Simulation summary

We ran LAK on r²SCAN geometries on a Zn atom (bonded to 4 O at 1.95 to 2.09 Å) in low-density amorphous InGaZnO4 (4.75 g/cm³) (non-defective cell, melt-quench realization 5) (remark: such values missed their lab check; a learned potential made the glass) and found that its quadrupole coupling C_Q of ⁶⁷Zn is 23.2 MHz.